## trigonal cadmium mercury zinc telluride (Cd2HgZn3Te6) in P31m
Stillinger-Weber (force field) results
volume: 31.0 Å³/atom